Relaxed structures from a DFT study of an adatom of Ni on free-standing monolayer arsenene (buckled honeycomb)

They can include metastable forms and reference structures, such as a clean host or a free molecule. Learned potentials proposed many of the starting structures, and made any amorphous part.

A slab (As72Ni, charge -1, net moment 1 μB), relaxed in r2SCAN+rVV10:
73
Lattice="21.371 0 0 -10.6855 18.5078 0 0 0 17" pbc="T T F"
As -0.001 0.51 7.137
As 1.811 3.059 7.524
As 19.56 3.059 7.524
As 0 6.142 7.479
As 3.593 6.171 7.512
As 17.778 6.171 7.512
As -1.787 9.255 7.497
As 1.787 9.255 7.497
As 0 12.348 7.541
As 10.685 -0.002 7.605
As 5.347 3.07 7.593
As 8.912 3.075 7.613
As 12.458 3.075 7.613
As 16.023 3.071 7.593
As 7.139 6.168 7.595
As 10.685 6.17 7.632
As 14.232 6.168 7.595
As 5.37 9.258 7.569
As 16.001 9.259 7.57
As -3.59 12.356 7.602
As 3.59 12.356 7.601
As -1.799 15.422 7.601
As 1.798 15.422 7.6
As -3.554 18.5 7.642
As 3.554 18.5 7.642
As 8.923 9.273 7.689
As 12.448 9.273 7.69
As 7.149 12.34 7.736
As 14.222 12.34 7.737
As -7.084 18.435 7.714
As 7.084 18.435 7.714
As -5.412 15.421 7.766
As 5.412 15.421 7.765
As 10.686 12.394 7.907
As 9.026 15.467 8.159
As 12.345 15.467 8.159
As -1.777 7.185 8.846
As 1.777 7.185 8.845
As 0 4.087 8.85
As 3.571 4.157 8.917
As 17.8 4.157 8.917
As 5.327 7.197 8.921
As 16.044 7.196 8.922
As -3.549 10.259 8.906
As 0 10.266 8.868
As 3.549 10.259 8.905
As -1.769 13.35 8.941
As 1.769 13.35 8.941
As 5.374 1.045 9.01
As 8.919 1.021 8.986
As 12.452 1.021 8.986
As 15.997 1.045 9.01
As 1.854 1.081 8.989
As 19.517 1.081 8.989
As 7.117 4.109 8.959
As 10.685 4.104 8.985
As 14.253 4.109 8.959
As 8.897 7.181 9.001
As 12.474 7.181 9.001
As 7.09 10.249 9.025
As 14.281 10.249 9.026
As -3.543 16.446 9.02
As 0 16.439 8.956
As 3.543 16.446 9.019
As 10.685 10.246 9.125
As -5.321 13.328 9.071
As 5.321 13.328 9.07
Ni 10.685 18.263 9.156
As 8.828 13.289 9.281
As 12.543 13.288 9.281
As -7.071 16.499 9.253
As 7.07 16.499 9.252
As 10.685 16.101 9.863

A slab (As72Ni, charge -1, net moment 1 μB), relaxed in rev-vdW-DF2:
73
Lattice="21.5585 0 0 -10.7793 18.6702 0 0 0 17" pbc="T T F"
As -0.001 0.557 7.112
As -0.001 6.195 7.429
As 1.804 9.345 7.45
As 1.812 3.073 7.494
As 5.395 3.097 7.544
As 19.744 3.073 7.499
As 3.625 6.228 7.455
As 7.204 6.23 7.544
As 17.933 6.227 7.463
As -1.805 9.344 7.453
As 5.42 9.351 7.534
As 16.138 9.35 7.54
As 0 12.465 7.508
As 10.78 0 7.565
As 8.992 3.106 7.561
As 12.568 3.106 7.566
As 16.164 3.097 7.554
As 10.78 6.233 7.589
As 14.355 6.229 7.552
As -3.627 12.474 7.581
As 3.627 12.475 7.579
As -1.817 15.563 7.574
As 1.818 15.563 7.575
As -3.59 18.664 7.609
As 3.59 18.665 7.615
As 9.003 9.367 7.667
As 12.557 9.367 7.67
As 7.215 12.459 7.734
As 14.343 12.458 7.736
As -7.156 18.601 7.708
As 7.155 18.602 7.714
As -5.465 15.562 7.759
As 5.465 15.563 7.761
As 10.779 12.513 7.908
As 9.108 15.611 8.163
As 12.45 15.611 8.162
As 0.001 4.134 8.841
As -1.793 7.251 8.818
As 1.794 7.251 8.813
As 0.001 10.358 8.848
As 3.607 4.199 8.889
As 7.18 4.151 8.928
As 14.378 4.151 8.937
As 17.953 4.199 8.897
As 5.372 7.259 8.894
As 16.187 7.259 8.903
As -3.578 10.351 8.897
As 3.578 10.35 8.893
As -1.783 13.472 8.937
As 1.783 13.471 8.937
As 0 16.59 8.948
As 8.999 1.038 8.965
As 12.558 1.037 8.969
As 1.878 1.104 9.025
As 5.425 1.067 9.003
As 16.133 1.066 9.011
As 19.682 1.104 9.029
As 10.778 4.144 8.958
As 8.973 7.245 8.984
As 12.583 7.245 8.988
As 7.149 10.339 9.03
As 14.409 10.339 9.034
As -3.572 16.6 9.021
As 3.571 16.599 9.024
As 10.779 10.338 9.135
As -5.364 13.45 9.086
As 5.364 13.449 9.086
Ni 10.78 18.436 9.135
As 8.908 13.413 9.309
As 12.65 13.413 9.309
As -7.132 16.653 9.274
As 7.132 16.652 9.278
As 10.779 16.269 9.888

A slab (As72Ni, charge -2), relaxed in r2SCAN+rVV10:
73
Lattice="21.371 0 0 -10.6855 18.5078 0 0 0 17" pbc="T T F"
As 0.002 0.806 7.057
As 0 6.125 7.543
As -1.797 9.247 7.544
As 1.797 9.247 7.544
As 1.761 2.989 7.637
As 19.609 2.989 7.639
As 3.604 6.146 7.624
As 17.767 6.146 7.625
As 0 12.358 7.579
As 10.686 0.021 7.733
As 5.388 9.273 7.663
As 15.983 9.272 7.665
As -3.601 12.36 7.663
As 3.601 12.36 7.664
As -1.804 15.444 7.682
As 1.804 15.443 7.683
As 7.118 0.019 7.786
As 14.253 0.018 7.789
As 5.336 3.08 7.759
As 8.923 3.093 7.786
As 12.448 3.093 7.787
As 16.034 3.08 7.762
As 7.142 6.168 7.757
As 10.685 6.174 7.826
As 14.228 6.167 7.759
As 8.927 9.275 7.851
As 12.443 9.274 7.852
As 7.162 12.349 7.857
As 14.209 12.348 7.856
As -5.42 15.434 7.875
As 5.42 15.434 7.876
As -7.102 18.465 7.889
As 7.102 18.466 7.894
As 10.686 12.402 8.042
As 9.033 15.498 8.263
As 12.337 15.498 8.262
As 0 4.092 8.938
As -1.769 7.187 8.904
As 1.769 7.187 8.903
As 0 10.268 8.894
Ni 10.682 18.251 8.939
As 5.303 7.211 9.032
As 16.067 7.211 9.034
As -3.542 10.265 8.963
As 3.542 10.265 8.963
As -1.765 13.351 8.988
As 1.765 13.351 8.988
As 0 16.434 9.046
As 8.922 1.021 9.128
As 12.449 1.021 9.13
As 7.098 4.111 9.123
As 14.272 4.111 9.126
As 3.586 4.177 9.077
As 17.785 4.178 9.079
As 7.078 10.267 9.149
As 14.293 10.266 9.15
As -3.542 16.447 9.123
As 3.541 16.446 9.124
As 1.81 1.065 9.174
As 5.374 1.06 9.177
As 15.996 1.06 9.18
As 19.559 1.068 9.179
As 10.685 4.103 9.172
As 8.885 7.191 9.173
As 12.485 7.191 9.174
As -5.31 13.329 9.157
As 5.31 13.329 9.157
As 10.685 10.266 9.279
As 8.835 13.32 9.401
As 12.537 13.319 9.401
As -7.072 16.496 9.374
As 7.072 16.495 9.376
As 10.686 16.186 9.943

A slab (As72Ni, charge -2), relaxed in rev-vdW-DF2:
73
Lattice="21.5585 0 0 -10.7793 18.6702 0 0 0 17" pbc="T T F"
As 0.001 0.758 7.026
As 0 6.163 7.424
As -1.815 9.33 7.401
As 1.814 9.33 7.4
As 0 12.472 7.44
As 3.634 6.194 7.481
As 17.924 6.194 7.482
As 5.44 9.366 7.53
As 16.119 9.366 7.531
As -3.643 12.475 7.545
As 3.643 12.475 7.543
As 10.779 0.022 7.601
As 1.77 3.008 7.564
As 19.788 3.009 7.564
As 5.379 3.1 7.628
As 9.005 3.119 7.648
As 12.554 3.119 7.648
As 16.179 3.1 7.629
As 7.208 6.224 7.612
As 14.351 6.225 7.613
As -1.825 15.583 7.56
As 1.825 15.583 7.56
As 7.175 0.017 7.675
As 14.384 0.017 7.674
As 10.779 6.231 7.693
As 9.008 9.365 7.742
As 12.55 9.365 7.743
As 7.233 12.469 7.776
As 14.325 12.469 7.778
As -5.481 15.574 7.801
As 5.48 15.574 7.8
As -7.176 18.623 7.825
As 7.177 18.623 7.825
As 10.779 12.521 7.98
As 9.127 15.646 8.243
As 12.431 15.647 8.244
As -1.789 7.253 8.788
As 1.79 7.254 8.787
As 0 10.359 8.772
As 0 4.138 8.881
As 5.349 7.272 8.909
As 16.209 7.272 8.91
As -3.571 10.354 8.853
As 3.571 10.354 8.851
As -1.777 13.468 8.882
As 1.777 13.468 8.881
As 0 16.579 8.942
As 9.005 1.035 9.023
As 12.554 1.035 9.023
As 3.633 4.224 8.98
As 7.158 4.151 9.004
As 14.401 4.151 9.004
As 17.926 4.223 8.981
As -3.565 16.594 9.043
As 3.565 16.594 9.042
Ni 10.78 18.396 8.958
As 1.827 1.084 9.144
As 5.43 1.081 9.096
As 16.128 1.081 9.096
As 19.731 1.083 9.143
As 10.779 4.14 9.059
As 8.96 7.249 9.065
As 12.598 7.249 9.066
As 7.134 10.352 9.064
As 14.424 10.352 9.065
As -5.349 13.441 9.091
As 5.349 13.441 9.09
As 10.779 10.348 9.208
As -7.125 16.647 9.348
As 7.125 16.647 9.347
As 8.911 13.429 9.372
As 12.647 13.429 9.373
As 10.779 16.316 9.974
